Simulation summary

With rev-vdW-DF2, we obtain for single-atom B adsorbate on the mixed Al+Co termination of CoAl(110) a shortest B-Co distance (adsorbate B, surface Co) of 1.82 angstrom and a shortest B-Al distance (adsorbate B, surface Al) of 2.31 angstrom.
With PBEsol ΔSCF on r²SCAN+rVV10 geometries, we obtain for a C atom (in C10H26HfN3; bonded to 3 H and C; one of 5 alike) of the adsorbed product of the step O-Hf(NEt2)3* → O-Hf(NHEt)(NEt2)2* + CH2=CH2 (earlier: Hf(NEt2)4 binds at O-H and loses NEt2 as HNEt2) on α-cristobalite SiO$_{2}$(101) with 4.9 Q³ silanols/nm² (adsorbed at an areal density of 0.61/nm²) (remark: not checked against measurements; the product may have lower forms) a core-level C 1s binding-energy shift (relative to C bonded to 3 H and C in gaseous Hf(NEt2)4) of -0.09 eV.
With DLPNO-CCSD(T)/CBS//B3LYP-D4 plus ωB97M-V/SMD solvation, we obtain for HF$_{2}$⁻ attack in water that opens the Si(OH)$_{2}$O(SiH$_{2}$O) ring (a cluster mimicking strained SiO$_{2}$) at the Si–O bond of Si(OH)$_{2}$-O (microsolvated by 3 extra waters, 1 mol/L etchant, associative route) (remark: this method missed its lab check; the change with temperature is unreliable) a log10 of the per-bond transition state theory rate in s⁻¹ at 80 °C in 1 M etchant of 7.4.
With transition-state theory on optB88-vdW//r²SCAN+rVV10, we obtain for the reaction Ru(tmm)(CO)3 → Ru(tmm)(CO)2* + CO (Ru(tmm)(CO)3 = tricarbonyl(trimethylenemethane)ruthenium) at a full inhibitor layer of trichloro(propyl)silane (bound by Si(nPr)Cl3 + H* → SiC3H7Cl2* + HCl; 2.6 per nm²) on amorphous Si$_{3}$N$_{4}$ surface with 4.3 NH$_{2}$ nm⁻² and 4.3 NH nm⁻² (A = 1.16 nm², P = 10 Pa) (remark: not checked against measurements; a higher saddle may lie on the way; from a constrained structure, not a true saddle; its edge-sharing tetrahedra may be unusually reactive; one patch of a glass that a learned potential made; the slab has a lower form; with estimated vibrations) an activation energy for reaction out of the adsorbed state from the Arrhenius equation at 250 °C of 2.43 eV, a base-10 logarithm of the unimolecular rate constant from the adsorbed state in s⁻¹ at 250 °C of -9.9, a log10(k$_{rev}$/s⁻¹) at 250 °C of 6.0 and a decadic logarithm of the reaction probability per incident molecule at 250 °C of -20.6.
Calculations on wurtzite AlN with Hf on 18.8% of the cation sites and compensating vacancies on 6.25% of the cation sites (stress-free, one quasi-random Al36Hf9N48 cell, single domain) with DFT (r2SCAN) (remark: not checked against measurements) yield a piezoelectric modulus e$_{33}$ of 2.91 C/m2, a piezoelectric modulus e$_{31}$ of -0.44 C/m2, a piezoelectric modulus e$_{15}$ of -0.29 C/m2 and a clamped-film piezoelectric coefficient e$_{31}$,f of -1.81 C/m2.
Calculations on an O atom (bonded to 2 Ga and 1 Zn; 2.86 Å from the defect) at an O vacancy (charge 0; the missing O was bonded to 2 Ga and 1 Zn; nearest metals Zn at 1.3 Å, Ga at 1.6 Å, Ga at 1.7 Å, Ga at 3.5 Å and In at 3.8 Å) in amorphous InGaZnO$_{4}$ with a low mass density of 4.75 g cm⁻³ with DFT (r2SCAN) (remark: not checked against measurements; a learned potential made the glass; with the core hole its sign may differ) yield an O 1s binding energy shift in the initial-state approximation, relative to the O mean in the pristine film of 0.34 eV and an O 1s binding energy shift in the initial-state approximation, relative to the same atom without the defect of 0.13 eV.
Calculations on ZrCl$_{4}$ on the 0.25 ML hcp-O (2×2) precovered Ru(0001) surface (intact molecule, surface coverage 0.99 nm^-2) with r²SCAN+rVV10 yield a shortest adsorbate–surface Zr–Ru distance of 2.73 angstrom, a shortest adsorbate–surface Cl–Ru distance of 2.48 angstrom, a shortest adsorbate–surface Zr–O distance of 2.02 angstrom and a largest change in Zr-Cl bond length on adsorption of 0.230 angstrom.
With r²SCAN ΔSCF, we obtain for an In atom (neighbours O at 2.00, 2.10, 2.12 and 2.21 Å; H at 1.96 Å; nearest metal In at 3.05 Å; 1.96 Å from the defect) at an O vacancy holding one H (charge +1; as H on metal; the missing O was bonded to 4 In; nearest metals In at 2.2 Å, In at 2.2 Å, In at 2.3 Å, In at 2.3 Å and In at 3.4 Å) in amorphous In-Ga-Zn-O (In:Ga:Zn = 10:1:1) (remark: not checked against measurements; a learned potential made the glass; without the cell's charged background, about 0.2 eV higher per unit of positive charge) an In 3d XPS binding energy shift vs. the mean over In atoms in the defect-free film of 0.22 eV.
Calculations on an ordered monolayer of the alkene C14H25F3 (Si-H* + R-CH=CH2 → Si-CH2CH2R*, R = 12,12,12-trifluorododecyl) on Si(111):H (1 H per topmost Si) (grafting density 3.13 molecules/nm², 2 per simulation cell) with BEEF-vdW on rev-vdW-DF2 geometries (remark: this kind of calculation missed its lab check; such changes were mostly too negative) yield a Φ$_{coated}$ − Φ$_{uncoated}$ (step in E$_{vac}$ at zero band bending) of -0.10 eV.
With optB88-vdW//rev-vdW-DF2, we obtain for the decomposition of surface-bound CH$_{3}$ to surface-bound CH$_{2}$ and hydrogen adatom on Ir(111) (remark: not checked against measurements) an energy change of the surface reaction, each species adsorbed on its own of 0.00 eV.
Calculations on a stack of WS2, MoS2 and WS2 (bottom to top) in AbA BcB CaC stacking (sites lettered from the bottom, anions in capitals, strained to a common lattice) with rev-vdW-DF2 (remark: not checked against measurements) yield a valence band edge E$_{v}$ relative to the vacuum above the top surface of -5.557 eV and a conduction band edge E$_{c}$ relative to the vacuum level on the upper side of -4.465 eV.
Calculations on the gas-phase reaction Ga(OEt) → Ga + OEt with a collision-limit estimate on ωB97M(2)//PBE0-D3(BJ) (remark: not checked against measurements) yield a log10 of the upper-bound first-order rate constant (s⁻¹) in the high-pressure limit at 200 °C of -27.7, a log10 of the upper-bound first-order rate constant (s⁻¹) in the high-pressure limit at 300 °C of -19.9 and a log10 of the upper-bound first-order rate constant (s⁻¹) in the high-pressure limit at 400 °C of -14.4.
Calculations on the third transition state in the aqueous cleavage of the Ge-Ge bond of GeHF2-GeH3 (a cluster model of germanium) by F⁻ (3 further explicit waters, etchant at 1 mol/L, associative path; at this point: Ge-Ge breaks) with B3LYP-D4/C-PCM yield a r(Ge–Ge_leaving) of 3.364 angstrom and an imag. freq. (abs. value) of 98 1/cm.
Calculations on the band of the Si-H stretch of SiH bonded to Ge and two Si (one mode per cell) at the reacting site after the step AsH3(g) → AsH2* + H* (at the two atoms of one dimer (bare Si and bare Si)) on clean Si0.5Ge0.5(001)-2×1 (2.5 nm² surface cell) with DFT (PBEsol) (remark: not checked against measurements; the product may have lower forms; rough, from few k-points) yield an in-plane IR intensity per cell (x + y) of 13 km/mol.
With r²SCAN ΔSCF on HSE06 geometries, we obtain for an O atom (bonded to 3 Hf at 1.99 to 2.61 Å and 1 Ag at 2.35 Å; bonded to the added Ag; 1.2 Å into the amorphous HfO2 from the interface) at interstitial Ag (charge +1; 0.5 Å into the amorphous In3GaZn2O8 from the interface) in a stack of all-amorphous HfO$_{2}$-on-In$_{3}$GaZn$_{2}$O$_{8}$ stack (remark: atoms' shifts narrowly missed their lab check; one small model of the interface; includes a wider rearrangement of the stack; atoms move off their sites; includes this model's interface dipole) an O 1s chemical shift from the average binding energy in the bulk-like region of the amorphous In$_{3}$GaZn$_{2}$O$_{8}$ in the absence of the defect of 0.01 eV.
Calculations on gaseous SeF6 (name: selenium hexafluoride) with ωB97M-V//ωB97X-D3(BJ) (remark: unsure, as CCSD(T) disagrees) yield an adiabatic electron affinity of 3.36 eV.